First-principles data

the product complex of the vapor-phase ligand redistribution MoF5 + AlH3 → MoHF4 + AlH2F (S = 1/2) was studied in ωB97X-D3(BJ), where its F-Al Mayer bond order (additional bond between the two reactants) equals 0.73, its total Hirshfeld charge on the first reactant's atoms equals -0.30 e and its net spin population on the first reactant's atoms equals 0.99.